Computed values

Within RPBE on r²SCAN+rVV10 geometries, a ferroelectric Pca2_1 HfO2(001) film sandwiched between W(110) electrodes under short-circuit conditions (8 cation planes thick, bcc W strained to fit the film, abrupt single-domain model, polarization counted from cubic fluorite, with 1/2 N added for each outermost cation at its top interface, polarized away from the top interface) (remark: not checked against measurements; includes any change in the interface's reconstruction) is found to have an uncorrected N incorporation energy at the stoichiometric interface, referenced to N2 at 0 K of -1.51 eV per N added.
Within LDA on r²SCAN+rVV10 geometries, a ferroelectric Pca2_1 HfO2(001) film sandwiched between Mo(110) electrodes under short-circuit conditions (8 cation planes thick, bcc Mo strained to fit the film, abrupt single-domain model, polarization counted from cubic fluorite, with 1/2 N added for each outermost cation at its top interface, polarized toward the top interface) (remark: not checked against measurements; includes any change in the interface's reconstruction) is found to have an uncorrected N incorporation energy at the stoichiometric interface, referenced to N2 at 0 K of -2.50 eV per N added.
Within RPBE on r²SCAN+rVV10 geometries, a short-circuited W(110)/wurtzite Al0.67Sc0.33N(0001)/W(110) capacitor (8 cation planes thick, ordered alloy with zigzag chains of the rarer cation, bcc W strained to fit the film, abrupt single-domain model, with 1 N added for each outermost cation at its top interface, polarized away from the top interface) (remark: not checked against measurements; an electrode reconstructed; includes any change in the interface's reconstruction) is found to have an uncorrected N incorporation energy at the stoichiometric interface, referenced to N2 at 0 K of -0.03 eV per N added.
a short-circuited Pt(111)/wurtzite AlN(0001)/Pt(111) capacitor (8 cation planes thick, fcc Pt strained to fit the film, abrupt single-domain model, with 2/3 N added for each outermost cation at its top interface, polarized away from the top interface) was studied in LDA on r²SCAN+rVV10 geometries (remark: not checked against measurements; an electrode reconstructed; an electrode reconstructed in the reference capacitor; includes any change in the interface's reconstruction), where its uncorrected N incorporation energy at the stoichiometric interface, referenced to N2 at 0 K equals 1.57 eV per N added.